Computed values

LiNi2Sn (Fm-3m), (110) surface, 4.2 Å film
functional: DFT-LDA
remark: doubtful: it includes the strain energy of another functional's geometry
specific surface energy: 1.11 J/m²

orthorhombic PtSn₄ (Ccce, #68), (001) face, film thickness 12.8 Å
functional: PET-OMAD-S (machine-learned potential)
specific surface energy: 0.77 J/m²

orthorhombic B₂CoFe (Pmn2₁, #31), (100) face, film thickness 9.0 Å
functional: GGA-PBE
specific surface energy: 2.99 J/m²

α-quartz silica, (0001) face, film thickness 5.5 Å
functional: non-SCC DFTB (tight binding)
specific surface energy: 1.60 J/m²
expt.: SiO2 (quartz, P3121): mean surface energy = 0.78 J/m² (powder)

cubic Ga₂LiRu (Fm3̄m, #225), (110) face, film thickness 6.4 Å
functional: GGA-PBE
specific surface energy: 1.03 J/m²

gamma-copper(I) chloride, (110) face, film thickness 9.4 Å
functional: PET-MAD-S 1.6 (machine-learned potential)
specific surface energy: 0.06 J/m²

orthorhombic ordered ZnS₀.₆Se₀.₂Te₀.₂ (Imm2, #44), (100) face, film thickness 5.9 Å
functional: LAK
remark: doubtful: it includes the strain energy of another functional's geometry
specific surface energy: 0.48 J/m²

cubic potassium antimonide (Fm3̄m, #225), (110) face, film thickness 11.9 Å
functional: GGA-PBE
remark: doubtful: it includes the strain energy of another functional's geometry
specific surface energy: 0.21 J/m²

orthorhombic NbO₄Ti (Cmmm, #65), (010) face, film thickness 6.8 Å
functional: SevenNet-0 (machine-learned potential)
specific surface energy: 0.52 J/m²

trigonal AsIn₃PSb (P3m1, #156), (112̄0) face, film thickness 8.7 Å
functional: PBE+D3(BJ)
remark: doubtful: it includes the strain energy of another functional's geometry
specific surface energy: 0.57 J/m²

orthorhombic zirconium diphosphide (Pnma, #62), (010) face, film thickness 7.0 Å
functional: optB88-vdW
remark: doubtful: it includes the strain energy of another functional's geometry
specific surface energy: 1.60 J/m²

trigonal CrSe₂Ti (P3̄m1, #164), (101̄0) face, film thickness 12.7 Å
functional: MACE-MPA-0 (machine-learned potential)
specific surface energy: 0.45 J/m²

RuB2 (Pmmn), (100) surface, 4.3 Å film
functional: r²SCAN
specific surface energy: 2.85 J/m²

tetragonal PdPt (I4₁/amd, #141), (110) face, film thickness 8.4 Å
functional: GGA-PBE
specific surface energy: 1.80 J/m²

hexagonal BiCu (P6₃/mmc, #194), (112̄0) face, film thickness 8.8 Å
functional: r²SCAN
specific surface energy: 0.58 J/m²

corundum vanadium(III) oxide (R3̄c, #167), (0001) face, film thickness 9.5 Å
functional: GGA-PBEsol
specific surface energy: 1.89 J/m²

hexagonal close-packed zinc, (101̄0) face, film thickness 13.6 Å
functional: LDA (VWN)
remark: doubtful: it includes the strain energy of another functional's geometry
specific surface energy: 1.02 J/m²
expt.: Zn (P63/mmc): mean surface energy = 0.83 J/m² (solid-vapor, at the melting point)

rhombohedral Al₂NbRu₄Ti (R3̄m, #166), (101̄0) face, film thickness 6.2 Å
functional: PET-OMat-S (machine-learned potential)
specific surface energy: 2.67 J/m²

monoclinic GeMoSi₅W₂ (Cm, #8), (010) face, film thickness 6.9 Å
functional: GGA-PBE
specific surface energy: 2.12 J/m²

monoclinic AlGaInN₃ (Cm, #8), (010) face, film thickness 4.9 Å
functional: DFT-LDA
remark: doubtful: it includes the strain energy of another functional's geometry
specific surface energy: 2.12 J/m²

PdSeS (Pca21), (010) surface, 5.7 Å film
functional: PET-OMAD-S (machine-learned potential)
specific surface energy: 0.87 J/m²

zinc blende scandium nitride, (110) face, film thickness 6.8 Å
functional: GGA-PBE
remark: doubtful: it includes the strain energy of another functional's geometry
specific surface energy: 1.54 J/m²

orthorhombic CGe₃Si₂ (Imm2, #44), (100) face, film thickness 3.6 Å
functional: PW91
remark: doubtful: it includes the strain energy of another functional's geometry
specific surface energy: 0.80 J/m²

greenockite (cadmium sulphide), (112̄0) face, film thickness 6.3 Å
functional: GGA-PBE
specific surface energy: 0.35 J/m²